Simulation summary

With r²SCAN+rVV10, we obtain for Ba-substituted polar orthorhombic HfO2 with Ba on 9.38% of cation sites and 4.69% of the O sites vacant to compensate it (stress-free, one quasi-random Hf29Ba3O61 cell, uniform polarization reversal with the polar and spacer layers swapping roles) (remark: a more distorted form of the stress-free polar phase is lower; includes an atom's hop to another site) a mean anion displacement relative to the cations of 0.498 Å and an effective anion charge averaged over the switching path of -1.93 e.
Calculations on wurtzite AlN with Mg on 25% of the cation sites and Zr on 25% of the cation sites (stress-free, one quasi-random Al24Mg12Zr12N48 cell, uniform polarization reversal through the layered hexagonal structure) with r²SCAN+rVV10 yield a mean anion displacement relative to the cations of 0.993 Å and an effective anion charge averaged over the switching path of -3.00 e.
With r²SCAN+rVV10, we obtain for wurtzite-structure GaN with 18.8% cation-site occupancy by silicon and 6.25% charge-compensating metal-site vacancies (stress-free, one quasi-random Ga36Si9N48 cell, uniform polarization reversal through the layered hexagonal structure) a mean anion displacement relative to the cations of 1.259 Å and an effective anion charge averaged over the switching path of -2.98 e.
Calculations on w-AlN:In with In at 16.7% of cation sites ((0001) film at 0% biaxial strain, one quasi-random Al40In8N48 cell, uniform polarization reversal through the layered hexagonal structure) with r²SCAN+rVV10 yield a mean anion displacement relative to the cations of 1.218 Å and an effective anion charge averaged over the switching path of -2.97 e.